Calculated properties

transition-state theory on r²SCAN+rVV10 run on clean (0001) facet of Ru, reaction Ru(EtCp)2 → C14H17Ru* + H* (by C-H scission; Ru(EtCp)2 = bis(ethylcyclopentadienyl)ruthenium) at a full inhibitor layer of acetone (bound by acetone → C3H5O* + ½ H2; 4.4 per nm²), less one molecule per cell,, 1.57 nm² cell, gas at 10 Pa (remark: not checked against measurements; an unconfirmed saddle; the inhibitors move aside, over an unknown barrier; with estimated vibrations) finished: Arrhenius activation energy for reaction from the adsorbed state (250 °C) = 0.49 eV, base-10 logarithm of the Arrhenius A factor for reaction from the adsorbed precursor state in s⁻¹ at 250 °C = 12.8, log10 of the first-order rate constant for reaction of the adsorbed species, in s⁻¹, at 250 °C = 8.1, log10 of the rate constant of the reverse reaction in s⁻¹ at 250 °C = 6.2, log10 γ (γ = reaction probability per collision) at 250 °C = -1.0
transition-state theory on rev-vdW-DF2//r²SCAN+rVV10 run on clean (111) facet of Pt, reaction C6H9* + H2 → hexyne + H* at a full inhibitor layer of 3-hexyne (bound by hexyne → C6H9* + ½ H2; 3.0 per nm²), 1.67 nm² cell, gas at 10 Pa (remark: r2SCAN+rVV10 missed its lab check on layers' densities and losses) finished: Arrhenius activation energy for reaction from the adsorbed state (250 °C) = 0.68 eV, log10 of the first-order rate constant for reaction of the adsorbed species, in s⁻¹, at 250 °C = 3.9, log10 of the rate constant of the reverse reaction in s⁻¹ at 250 °C = 1.1, Arrhenius desorption energy E_des of the gaseous product, T = 250 °C = 1.95 eV, common logarithm of k_des in s⁻¹ for the volatile product at 250 °C = 1.6, log10 γ (γ = reaction probability per collision) at 250 °C = -8.5
transition-state theory on optB88-vdW//r²SCAN+rVV10 run on bare (100) face of TiN, reaction Ru(tmm)(CO)3 → Ru(tmm)(CO)2* + CO* (Ru(tmm)(CO)3 = tricarbonyl(trimethylenemethane)ruthenium) at a full inhibitor layer of butylsilane (bound by SiH3(nBu) → SiC4H11* + ½ H2; 5.6 per nm²), less one molecule per cell,, 1.78 nm² cell, gas at 10 Pa (remark: not checked against measurements; an unconfirmed saddle; with estimated vibrations) finished: Arrhenius activation energy for reaction from the adsorbed state (250 °C) = 1.94 eV, log10 of the first-order rate constant for reaction of the adsorbed species, in s⁻¹, at 250 °C = -7.4, log10 of the rate constant of the reverse reaction in s⁻¹ at 250 °C = 9.6, lg(rf / s⁻¹) per site, reverse reaction excluded, T = 250 °C = -15.0
transition-state theory on optB88-vdW//r²SCAN+rVV10 run on clean (110) facet of W, reaction Mo(cht)(CO)3 → Mo(cht)(CO)2* + CO* (Mo(cht)(CO)3 = tricarbonyl(cycloheptatriene)molybdenum) at a full inhibitor layer of butanal (bound by butanal → C4H7O* + ½ H2; 4.0 per nm²), 1.48 nm² cell, gas at 10 Pa (remark: not checked against measurements; from a constrained structure, not a true saddle; the inhibitors move aside, over an unknown barrier; with estimated vibrations) finished: Arrhenius activation energy for reaction from the adsorbed state (250 °C) = 1.67 eV, log10 of the first-order rate constant for reaction of the adsorbed species, in s⁻¹, at 250 °C = -6.3, log10 of the rate constant of the reverse reaction in s⁻¹ at 250 °C = -1.7, lg(rf / s⁻¹) per site, reverse reaction excluded, T = 250 °C = -14.4
transition-state theory on optB88-vdW//r²SCAN+rVV10 run on a-SiO2 (4.1 OH/nm²), reaction Mo(CO)6 → Mo(CO)5* + CO at a full inhibitor layer of (dimethylamino)dimethyl(octyl)silane (bound by SiMe2(nOct)(NMe2) + H* → SiC10H23* + C2H7N; 2.8 per nm²), less one molecule per cell,, 1.45 nm² cell, gas at 10 Pa (remark: not checked against measurements; one patch of a glass that a learned potential made; the reference layer relaxed to a lower form; the slab has a lower form; with estimated vibrations) finished: Arrhenius activation energy for reaction from the adsorbed state (250 °C) = 1.52 eV, log10 of the first-order rate constant for reaction of the adsorbed species, in s⁻¹, at 250 °C = -2.8, log10 of the rate constant of the reverse reaction in s⁻¹ at 250 °C = 5.4, Arrhenius desorption energy E_des of the gaseous product, T = 250 °C = 0.14 eV, common logarithm of k_des in s⁻¹ for the volatile product at 250 °C = 12.1, log10 γ (γ = reaction probability per collision) at 250 °C = -13.1
transition-state theory on r²SCAN+rVV10 run on hydroxylated rutile SnO2(110) surface, terminal OH density 4.7 nm⁻² and bridging OH density 4.7 nm⁻², reaction O-H* + Ru(dmbd)(CO)3 → O-Ru(CO)3(dmbd·H)* (Ru(dmbd)(CO)3 = tricarbonyl(2,3-dimethylbutadiene)ruthenium), 1.29 nm² cell, gas at 10 Pa (remark: this method missed its lab check on sticking probabilities; other bonds change too; sensitive to the slab's thickness; the saddle may be that of another motion; with estimated vibrations) finished: Arrhenius activation energy for reaction from the adsorbed state (250 °C) = 1.13 eV, base-10 logarithm of the Arrhenius A factor for reaction from the adsorbed precursor state in s⁻¹ at 250 °C = 11.9, log10 of the first-order rate constant for reaction of the adsorbed species, in s⁻¹, at 250 °C = 1.0, log10 of the rate constant of the reverse reaction in s⁻¹ at 250 °C = 4.2, lg(rf / s⁻¹) per site, reverse reaction excluded, T = 250 °C = -7.2
transition-state theory on rev-vdW-DF2//r²SCAN+rVV10 run on clean (111) facet of Cu, reaction Ru(EtCp)2 → C14H17Ru* + H* (by C-H scission; Ru(EtCp)2 = bis(ethylcyclopentadienyl)ruthenium) at a full inhibitor layer of 1,2,4-triazole (bound by triazole → C2H2N3* + ½ H2; 5.4 per nm²), less one molecule per cell,, 1.48 nm² cell, gas at 10 Pa (remark: not checked against measurements; an unconfirmed saddle; the inhibitors move aside, over an unknown barrier; with estimated vibrations) finished: Arrhenius activation energy for reaction from the adsorbed state (250 °C) = 2.11 eV, log10 of the first-order rate constant for reaction of the adsorbed species, in s⁻¹, at 250 °C = -6.5, log10 of the rate constant of the reverse reaction in s⁻¹ at 250 °C = 8.8, log10 γ (γ = reaction probability per collision) at 250 °C = -19.3
transition-state theory on r²SCAN+rVV10 run on bare amorphous Al2O3, reaction Ru(dmbd)(CO)3 → RuC9H10O3* (in which its C bonds to the surface's O; Ru(dmbd)(CO)3 = tricarbonyl(2,3-dimethylbutadiene)ruthenium), 1.11 nm² cell, gas at 10 Pa (remark: this method missed its lab check on sticking probabilities; one patch of a glass that a learned potential made) finished: Arrhenius activation energy for reaction from the adsorbed state (250 °C) = 0.47 eV, base-10 logarithm of the Arrhenius A factor for reaction from the adsorbed precursor state in s⁻¹ at 250 °C = 13.0, log10 of the first-order rate constant for reaction of the adsorbed species, in s⁻¹, at 250 °C = 8.5, log10 of the rate constant of the reverse reaction in s⁻¹ at 250 °C = 7.9, lg(rf / s⁻¹) per site, reverse reaction excluded, T = 250 °C = 3.9
transition-state theory on r²SCAN+rVV10 run on adsorbate-free (010) face of NiSi (Miller indices referred to the Pnma cell with b shortest), reaction [C6H5N]H* + Hf(NMe2)4 → [C6H5N]Hf(NMe2)3* + HNMe2 (Hf(NMe2)4 = tetrakis(dimethylamido)hafnium) at a full inhibitor layer of aniline (bound by aniline → C6H6N* + H*; 2.7 per nm²), less one molecule per cell,, 1.13 nm² cell, gas at 10 Pa (remark: not checked against measurements; the slab has a lower form; with estimated vibrations) finished: Arrhenius activation energy for reaction from the adsorbed state (250 °C) = 0.53 eV, base-10 logarithm of the Arrhenius A factor for reaction from the adsorbed precursor state in s⁻¹ at 250 °C = 8.2, log10 of the first-order rate constant for reaction of the adsorbed species, in s⁻¹, at 250 °C = 3.1, log10 of the rate constant of the reverse reaction in s⁻¹ at 250 °C = 4.2, log10 γ (γ = reaction probability per collision) at 250 °C = -5.9
transition-state theory on r²SCAN+rVV10 run on a-HfO2 (6.7 OH/nm²), reaction Hf(NMe2)4 → HfC8H24N4(H)* (in which the surface's O-H bond parts, with what it took from the surface in brackets; Hf(NMe2)4 = tetrakis(dimethylamido)hafnium) at a full inhibitor layer of benzoic acid (bound by PhCOOH + OH* → C7H5O2* + H2O; 5.0 per nm²), 1.19 nm² cell, gas at 10 Pa (remark: not checked against measurements; a surface atom is drawn up, over an unknown barrier; from a constrained structure, not a true saddle; one patch of a glass that a learned potential made; with estimated vibrations) finished: Arrhenius activation energy for reaction from the adsorbed state (250 °C) = 3.95 eV, base-10 logarithm of the Arrhenius A factor for reaction from the adsorbed precursor state in s⁻¹ at 250 °C = 9.9, log10 of the first-order rate constant for reaction of the adsorbed species, in s⁻¹, at 250 °C = -28.2, log10 γ (γ = reaction probability per collision) at 250 °C = -41.3
transition-state theory on rev-vdW-DF2//r²SCAN+rVV10 run on amorphous WO3 with 4.1 OH per nm² (a model of tungsten's native oxide), reaction Mo(cht)(CO)3 → Mo(cht)(CO)2* + CO (Mo(cht)(CO)3 = tricarbonyl(cycloheptatriene)molybdenum), 1.46 nm² cell, gas at 10 Pa (remark: this method missed its lab check on sticking probabilities; a structure isn't fully relaxed; one patch of a glass that a learned potential made; the path was followed in a higher electronic state) finished: Arrhenius activation energy for reaction from the adsorbed state (250 °C) = 1.73 eV, log10 of the first-order rate constant for reaction of the adsorbed species, in s⁻¹, at 250 °C = -3.0, log10 of the rate constant of the reverse reaction in s⁻¹ at 250 °C = 9.2, log10 γ (γ = reaction probability per collision) at 250 °C = -14.6
transition-state theory on r²SCAN+rVV10 run on model ruthenium native oxide, disordered RuO2 on Ru(0001), OH density 3.8 per nm², reaction Ru(EtCp)2 → C14H17Ru* + H* (by C-H scission; Ru(EtCp)2 = bis(ethylcyclopentadienyl)ruthenium) at a full inhibitor layer of acetylacetone (enol) (bound by Hacac + OH* → C5H7O2* + H2O; 2.5 per nm²), less one molecule per cell,, 1.57 nm² cell, gas at 10 Pa (remark: not checked against measurements; one patch of a glass that a learned potential made; with estimated vibrations) finished: Arrhenius activation energy for reaction from the adsorbed state (250 °C) = 1.78 eV, base-10 logarithm of the Arrhenius A factor for reaction from the adsorbed precursor state in s⁻¹ at 250 °C = 13.5, log10 of the first-order rate constant for reaction of the adsorbed species, in s⁻¹, at 250 °C = -3.6, log10 of the rate constant of the reverse reaction in s⁻¹ at 250 °C = 3.7, lg(rf / s⁻¹) per site, reverse reaction excluded, T = 250 °C = -6.3